First-principles data

PET-OMat-S (machine-learned potential) gives ZrOs2Sn in Fm-3m a lowest zone-center optical phonon frequency (negative if imaginary) of 158.2 cm^-1.
PET-OMat-S+D3(BJ) (machine-learned potential) gives ScBi3Se4Te2 in Cm a lowest zone-center optical phonon frequency (negative if imaginary) of 38.73 cm^-1.